Computed values

[r2SCAN] Pd7Sb3 (space group C2/m): density of states at the Fermi energy including spin-orbit interaction = 0.44 per eV per atom
[r2SCAN] Sc2FeSnC (space group P4/mmm): density of states at the Fermi level = 0.33 per eV per atom
[r2SCAN] CaIrInSn (space group Amm2): theoretical fundamental gap including spin–orbit effects = 0.00 eV
[r2SCAN] PuCu2Si2 (space group I4/mmm): principal EFG component V_zz at the Cu site = -1.68 ×10²¹ V/m², η_Q(Cu) = 0.06, Cu NQCC (absolute value) = 8.92 MHz, maximum copper nuclear quadrupole resonance (NQR) frequency = 4.46 MHz, principal EFG component V_zz at the Si site = 1.68 ×10²¹ V/m², η_Q(Si) = 0.04
[HSE06] MgFe2NiC (space group P4/mmm): theoretical energy gap = 0.00 eV
[r2SCAN] Na2YIO6 (space group P21/c): energy above the convex hull = 0.0 meV/atom, atomization energy per atom = 4.30 eV/atom, volumetric mass density = 4.72 g/cm^3, heat of formation with spin-orbit effects included = -1.832 eV/atom
[r2SCAN] NdNi2P2 (space group I4/mmm): C11 = 272 GPa, C12 = 73.4 GPa, C13 = 93.5 GPa, C33 = 193 GPa, C44 = 111 GPa, C66 = 70.3 GPa
[r2SCAN] Sr2Ca2Ni3C5 (space group C2/m): Sr 4d PDOS at E_F (states/eV/Sr atom) = 0.22, Ca 3d PDOS at E_F (states/eV/Ca atom) = 0.16, Ni 3d PDOS at E_F (states/eV/Ni atom) = 0.20, C 2p PDOS at E_F (states/eV/C atom) = 0.11
[r2SCAN+rVV10] HgCdS2 (space group R-3m): energy separation between the two highest valence bands = 0.54 eV
[r2SCAN] TiMoGa6 (space group P4/mmm): Re ε_r at 633 nm wavelength = 18, ε_2 at 633 nm = 23
[r2SCAN+rVV10] C13H13NOS (space group Pc): hole effective mass along c = 4.0 m_0, m_h* (∥ b) = 8.9 m_0
[r2SCAN+rVV10] Tl3Nd2DyS6 (space group C2/m) (remark: 4f levels left out): energy above the convex hull = 3 meV/atom, volumetric mass density = 6.45 g/cm^3, heat of formation with spin-orbit effects included = -1.662 eV/atom
[HSE06] Tl2GeAs2S6 (space group P-3): theoretical energy gap = 1.33 eV
[r2SCAN+rVV10] Ba6Ge2ON (space group Fm-3m): 5p orbital population per Ba atom (occupied states) = 5.9, barycentre of the filled part of the Ba 5p band referenced to the Fermi energy = -13.26 eV, 4s orbital population per Ge atom (occupied states) = 1.8, barycentre of the filled part of the Ge 4s band referenced to the Fermi energy = -6.76 eV, 4p orbital population per Ge atom (occupied states) = 4.0, barycentre of the filled part of the Ge 4p band referenced to the Fermi energy = -0.48 eV
[r2SCAN] HgSiF6 (space group R-3): V/N = 12.5 Å^3/atom
[r2SCAN] ScCo4B4 (space group P42/nmc): heat of formation = -0.44 eV/atom